First-principles data

Calculations on Ge2TeSe (space group R3m) with r2SCAN+rVV10 yield an average volume per atom of 26 Å3/atom.
Calculations on SrSnP2Se6 (space group P21) with r2SCAN+rVV10 yield a magnetic moment per atom of 0.0 Bohr magnetons per atom.